Simulation summary

Calculations on the reaction Ru(chd)(CO)2* + H2 → RuH(CO)2(chd·H)* (and then RuC8H10O2 leaves to the gas) on methylated amorphous SiO2 (a model of SiOCH), with 2.8 Si-CH3 and 1.4 OH per nm², carrying the product of Ru(chd)(CO)3 → Ru(chd)(CO)2* + CO (1.45 nm² supercell, gas pressure 10 Pa) with transition-state theory on ωB97M-V//r²SCAN+rVV10 (remark: not checked against measurements; one patch of a glass that a learned potential made; the slab may have a lower form) yield a log10 k_fwd (k_fwd in s⁻¹, adsorbed reactant) at 250 °C of 6.1.